compound & case & method & remark & reaction energy from the separated reactants to the adsorbed products [eV] & reaction energy including product desorption, relative to the separated reactants [eV] & desorption energy of the gaseous by-product [eV] \\
\hline
amorphous SiO$_{2}$ surface with an OH density of 4.1 nm⁻² & reaction O-H* + Mo(MeCp)(CO)2(NO) → O-Mo(CO)2(NO)* + MeCpH (Mo(MeCp)(CO)2(NO) = dicarbonyl(methylcyclopentadienyl)(nitrosyl)molybdenum), 1.45 nm² surface unit cell & ωB97M-V//r2SCAN+rVV10 & not checked against measurements; one patch of a glass that a learned potential made; the slab has a lower form & -0.40 & 0.63 & 1.04 \\